We ran r²SCAN+rVV10 on the etch step *AsH2 + *AsH → *As + AsH3(g) (AsH3 forming from AsH2 and a neighbouring AsH; once the site has reacted with 3 HCl) on clean In₀.₅Ga₀.₅As(110) (computational cell spanning 1.46 nm² in the surface plane) (remark: its k-points omit Γ, so the gap may be too wide; other bonds change too; the alloy is an ordered stand-in; the product's form varies between like surfaces) and found that its highest occupied level of the slab (after the step, with any gaseous product gone, relative to vacuum) is -5.99 eV and its lowest unoccupied level of the slab (after the step, with any gaseous product gone, relative to vacuum) is -4.31 eV.

We ran rev-vdW-DF2 on CoCp(CO)2 adsorbed on Si-terminated CoSi2(111) precovered with 8.1 H per nm² (1.49 nm² of surface per periodic cell) (remark: this method missed its lab check on clean surfaces; the layer has a lower arrangement that the search missed) and found that its adsorption energy (negative if bound) is -1.39 eV.

When hydrolysis of the Si–N bond in the silicon nitride cluster model Si(NH₂)₂(OH)-NHSiH₃ by water in aqueous solution (without additional explicit water molecules, etchant 1 mol L⁻¹, associative route) is calculated with PBE0-D3(BJ)/SMD//B3LYP-D4 (remark: this method missed its lab check; probably overstates the barrier, as another protonated group would leave first; ωB97M-V's Si-N barriers are far below those from measured etch rates), the Gibbs energy barrier at 25 °C (largest rise from the reactants or any minimum reached first) is 90.8 kJ/mol and the log10 of the Eyring rate per bond in s⁻¹ (25 °C, in pure water) is -3.1.

When O at a subsurface interstitial site of Pt(111) (least tightly bound of 5 adsorbed O per cell (10.6 per nm²), incorporated at its most favorable site up to 2.15 Å into the slab, with the others kept on the surface) is calculated with rev-vdW-DF2 (remark: this method missed its lab check on pure metals; the layer reconstructs the surface, and other reconstructions may be lower), the energy relative to O on the surface is 0.86 eV.

When Ni on Si's site at the C core of the 90° Shockley partial in SiC (space group F-43m) (Burgers vector 1/6⟨112⟩, line along ⟨110⟩, glide plane (111), core structure: glide set, with the double-period reconstruction, one defect per 12.3 Å of line) is calculated with r2SCAN meta-GGA (remark: this method missed its lab check in Si), the binding energy to the dislocation (positive if they attract, Fermi level 0.52 eV above the valence band) is 1.40 eV and the binding energy to the dislocation (positive if they attract, Fermi level 1.72 eV above the valence band) is 1.26 eV.

When Be on B's site next to C on B's site in BN (space group F-43m) (charge 0, Cs symmetry) is calculated with r2SCAN meta-GGA, the mean distance from C to 4 N neighbours (for the defect's C) is 1.502 Å, the mean distance from Be to 4 N neighbours (for the defect's Be) is 1.650 Å and the net spin moment is 0 μB.

When the product complex of the gas-phase protolysis Rh(EtCp)(cod) + N2H4 → Rh(NH2NH)(cod) + EtCpH (singlet; EtCpH: 1-ethylcyclopentadiene, cod: 1,5-cyclooctadiene) is calculated with ωB97X-D3(BJ), the entropy at 298 K and 1 bar relative to the separated reactants is -179.0 J/(mol K) and the total Hirshfeld charge on the first reactant's atoms is 0.02 e.

We ran r2SCAN meta-GGA on grain boundary diffusion of Ru along the Σ7 (321)[-111] symmetric tilt boundary in fcc Ir (remark: this method missed its lab check; not relaxed in its magnetic state) and found that its activation energy in the easiest direction minus the bulk's is -1.49 eV and its activation energy in the easiest direction minus the bulk's, plus the segregation energy is -1.51 eV.

When the gas-phase protolysis Rh(EtCp)(chd) + PH3 → Rh(PH2)(chd) + EtCpH (EtCpH: 1-ethylcyclopentadiene, chd: 1,3-cyclohexadiene) is calculated with r²SCAN-D4//ωB97X-D3(BJ) (remark: the same calculation in ωB97M-V missed its lab check on activation energies; the saddle lies below the separated products), the activation enthalpy at 298 K (from separated reactants, singlet path) is 81.7 kJ/mol.

We ran rev-vdW-DF2 on Al(CH₃)₃Cl* → Al(CH₃)₂Cl* + CH₃* on Rh(100) (remark: further bonds break past the saddle) and found that its Al-C distance in the transition state (breaking bond) is 3.08 Å, its magnitude of the transition state's imaginary frequency (rigid slab) is 89 cm-1, its net Bader charge on the adsorbate in the transition state is -0.13 e and its zero-point correction to the forward barrier is -0.03 eV.

We ran PBEsol ΔSCF on r²SCAN+rVV10 geometries on a C atom (in C4H12NSi; bonded to 3 H and C; one of 2 alike) of the adsorbed product of the step N-H* + SiH2(NEt2)2 → N-SiH2(NEt2)* + HNEt2 on TiN(111) with a complete NH monolayer at the would-be N positions (surface concentration Γ = 1.08 nm⁻²) (remark: not checked against measurements; an idealized termination; the product may have lower forms; the hole is probably overscreened in this small cell; a charge-transfer final state, so the main line may lie higher) and found that its core-level C 1s binding-energy shift (relative to C bonded to 3 H and C in gaseous SiH2(NEt2)2, after adding the adsorbate-free surface's work function) is -1.40 eV.

We ran PBEsol + Kubo-Greenwood on randomly distributed Ta_Al substitutional defects in cubic Al (space group #225) (c = 12.0/100 per lattice site, no phonons, direction-averaged) and found that its residual resistivity is 72.7 μΩ cm and its residual resistivity per defect concentration is 6.0 μΩ cm per % of sites.

We ran r2SCAN meta-GGA on the P-Ga pair (P_Ge–Ga_Ge) in Ge (lowest-energy configuration for each charge state) and found that its isotropic principal value of the elastic dipole (positive if it expands the crystal) (charge 0) is -2.0 eV.

When the etch step (*N)SiF3 + Cl(g) → *N• + SiClF3(g) (Cl• breaking the last Si-N back bond, from the Si side; once the site has reacted with 2 HF) on amorphous Si3N4 with 4.3 F and 4.3 NH per nm² (Si site, starting bonds (Å): F 1.57, F 1.58, F 1.58, N 1.67, cell 1.16 nm²) is calculated with HSE06-D3(BJ)//r²SCAN+rVV10 (remark: not checked against measurements; its edge-sharing tetrahedra may be unusually reactive; one patch of a glass that a learned potential made; one site of one small amorphous model; the surface is metastable, as it has a lower form; without the halogen atom's spin-orbit coupling), the reaction energy (from the separated reactants to the separated products) is 0.59 eV.

When an ordered monolayer of the phosphonic acid C11H23O3P (R-PO(OH)2 → RPO3H* + ½ H2, R = undec-10-enyl) on clean Au(111) (3.43 × 10¹⁴ molecules/cm², 1 per cell) is calculated with rev-vdW-DF2 (remark: not checked against measurements; without the herringbone reconstruction), the reaction energy per molecule (from the uncoated surface and the gas, negative if favourable) is -1.23 eV, the reaction energy per area (from the uncoated surface and the gas, negative if favourable) is -4.2 eV/nm² and the work function of the uncoated surface is 5.46 eV.

When a •As≡Ga2Al dangling bond with an added H, near the Al₂O₃/GaAs(001) interface with As termination (in the GaAs layer, 1.0 Å from its lower arsenic-terminated (001) boundary with Al₂O₃ (interface 2)) is calculated with r2SCAN meta-GGA (remark: one site in one model; a metastable level in HSE06; a lower structure may be missing; a nearby site is lower; a lower state of another sort isn't counted; the same calculation in HSE06 missed its lab check), the transition level above valence band of GaAs (+2/+1) is 0.44 eV.

When a Pca2_1 ZrO₂ (110) slab in vacuum (4 cation layers) (polar along c, both faces bare) is calculated with LDA on r²SCAN+rVV10 geometries (remark: not checked against measurements; it may have no barrier to the lower form; only metastable), the surface energy (mean of both faces) is 1.65 J/m², the energy relative to the bulk monoclinic (P21/c) phase is 994.9 meV per cation and the magnitude of the difference between its faces' vacuum levels is 0.00 eV.

When randomly distributed Cl_Mo substitutional defects in cubic Mo (space group #229) (c = 3.0/100 per lattice site, no phonons, direction-averaged) is calculated with LDA + Kubo-Greenwood on PBEsol geometries, the residual resistivity is 27.3 μΩ cm and the residual resistivity per defect concentration is 9.1 μΩ cm per % of sites.

When layered hexagonal (held flat) Al0.75Sc0.25N with Hf on 6.25% of the cation sites and compensating vacancies on 2.08% of the cation sites (clamped to the wurtzite phase's (0001) plane at -2% biaxial strain, one quasi-random Al32Sc12Hf3N48 cell) is calculated with r2SCAN meta-GGA (remark: not checked against measurements), the energy relative to the wurtzite film is 325.7 meV per formula unit.

When a C atom (in C4H10O2P; bonded to 3 H and C) of reacted BuPO3H2 (split into C4H10O2P (on W) and OH (on W)) on clean W(110) (surface concentration Γ = 0.67 nm⁻²) is calculated with RPBE ΔSCF on r²SCAN+rVV10 geometries (remark: its lab check passed, but had no case like this; other products may be lower), the core-level C 1s binding energy (from the Fermi level, calibrated to one measured line) is 284.67 eV.

We ran r2SCAN meta-GGA on In on Y's site next to a vacancy of Y in cubic Y2O3 (space group Ia-3) (in the lowest form on its migration path) (remark: a rival form or path lies close; an unsure charge correction; not checked against measurements) and found that its relaxation volume (charge -3, Fermi level at the valence band top) is 9.4 Å³ and its relaxation volume (charge -3, Fermi level at the conduction band bottom) is -3.7 Å³.

We ran r²SCAN+rVV10 on the etch step *AlF2 + HF(g) → *AlF2-F + H (on 1 O), where F is shared with Al (HF splitting its H-F bond; once the site has reacted with 2 HF) on bare a-Al₂O₃ (at a site with one Al that starts bonded to F at 1.67, F at 1.75, O at 1.87, O at 1.89 and O at 1.94 Å, 1.11 nm² cell) (remark: not checked against measurements; one patch of a glass that a learned potential made; other bonds change too; the product isn't quite the equation's) and found that its reaction energy (from the separated reactants to the product) is -0.75 eV.

When the net deposition reaction 5Ti(CH₃)Cl₃(g) + 18SiH₄(g) = Ti₅Si₃(s) + 15SiH₃Cl(g) + 11H₂(g) + 5CH₄(g) is calculated with ωB97M-V with measured sublimation enthalpies and rev-vdW-DF2's formation energy of the solid (remark: this method missed its lab check), the reaction enthalpy at 298 K is -7.67 eV.

We ran HSE06-D3(BJ)//r²SCAN+rVV10 on the etch step *In + *OH + HF(g) + HF(g) → *In-F + HF(g) + H2O(g) (HF turning OH into H2O, with a second HF as the proton's relay) on bixbyite-phase In₂O₃(111) after hydroxylation, with 3.4 μ-OH per nm² (computational cell spanning 1.78 nm² in the surface plane) (remark: not checked against measurements; a barrierless path may exist; a higher saddle may lie on the way; the saddle covers only a later part of the step; the saddle may be that of another motion) and found that its activation barrier (from the start of the path) is 0.09 eV and its transition-state energy (relative to the separated reactants) is -2.19 eV.

We ran rev-vdW-DF2 on Hf(N(CH3)2)4(NH3) adsorbed on Hf/N-terminated HfN(100) and found that its shortest bond from adsorbate Hf to surface N is 2.33 Å, its shortest bond from adsorbate Hf to surface Hf is 3.18 Å, its shortest bond from adsorbate N to surface Hf is 2.31 Å, its longest Hf-N bond length within the adsorbate is 2.44 Å and its longest C-N bond length within the adsorbate is 1.48 Å.

When AlN, layered hexagonal, buckling suppressed by constraint, cation-site dopants Zn (8.33%) and Ge (8.33%) (cell and ions relaxed to zero stress, single Al₄₀Zn₄Ge₄N₄₈ SQS cell) is calculated with r2SCAN meta-GGA (remark: not checked against measurements), the lattice constant a is 3.299 Å and the lattice constant c is 4.229 Å.

When a GaSe multilayer of 4 layers stacked AbbA-CaaC-AccA-CbbC (site letters run upward through the stack, cations lowercase and anions uppercase) is calculated with r²SCAN+rVV10 (remark: not checked against measurements), the mean electrostatic potential at layer 2's atoms minus layer 1's (from the bottom) is 25.6 mV, the electron transfer upward from layer 1 to layer 2 is -0.72 ×10¹² cm⁻², the mean electrostatic potential at layer 3's atoms minus layer 2's (from the bottom) is 0.0 mV, the electron transfer upward from layer 2 to layer 3 is 0.00 ×10¹² cm⁻², the mean electrostatic potential at layer 4's atoms minus layer 3's (from the bottom) is -25.6 mV and the electron transfer upward from layer 3 to layer 4 is 0.72 ×10¹² cm⁻².

We ran DFT (PBEsol) on tetragonal TiAl₃ (space group #139) (D022 structure, shear on the (010) plane in the [100] direction, remaining stresses relaxed to zero) (remark: not checked against measurements) and found that its engineering shear strain at the peak stress is 24.5 %.

We ran r2SCAN meta-GGA on the Zr-Ge pair (Zr_La–Ge_La) in hexagonal La₂O₃ (space group #164) (defect charge of -2) (remark: such values missed their lab check) and found that its initial-state O 1s binding-energy shift from the perfect crystal (one atom 3.8 Å from the defect's centre) is -0.49 eV, its initial-state O 1s binding-energy shift from the perfect crystal (one atom 4.0 Å from the defect's centre) is -0.42 eV, its initial-state O 1s binding-energy shift from the perfect crystal (one atom 4.1 Å from the defect's centre, the lower in value of 2 sorts there) is -0.46 eV, its initial-state O 1s binding-energy shift from the perfect crystal (one atom 4.1 Å from the defect's centre, the higher in value of 2 sorts there) is -0.40 eV, its initial-state O 1s binding-energy shift from the perfect crystal (one atom 4.3 Å from the defect's centre) is 0.54 eV and its initial-state O 1s binding-energy shift from the perfect crystal (one atom 4.4 Å from the defect's centre) is 0.09 eV.

When Fe dissolved in tetragonal Ta (space group #136) is calculated with RPBE on r²SCAN geometries (remark: the same calculation in r2SCAN missed its lab check), the equilibrium activation energy of diffusion as an interstitial, from its most stable site is 2.72 eV.

We ran r2SCAN meta-GGA on substitutional Mo on the Ga site in GaAs (lowest-energy configuration for each charge state) and found that its relaxation volume (charge +1, Fermi level at the valence band top) is 5.4 Å³, its relaxation volume (charge +1, Fermi level at the conduction band bottom) is 23.1 Å³, its slope of the formation energy with tensile biaxial strain in the (001) plane (charge +1, Fermi level at the valence band top) is -28 meV/% and its slope of the formation energy with tensile strain under uniaxial stress along [110] (charge +1, Fermi level at the valence band top) is -14 meV/%.

When AlCl3 adsorbed on Al-terminated γ-TiAl(110) precovered with 17.5 Al per nm² (1.37 nm² of surface per periodic cell) is calculated with optB88-vdW//rev-vdW-DF2 (remark: the same calculation in rev-vdW-DF2 missed its lab check on clean surfaces), the adsorption energy (negative if bound) is -1.58 eV and the change in adsorption energy from the clean surface (positive if weaker) is 0.42 eV.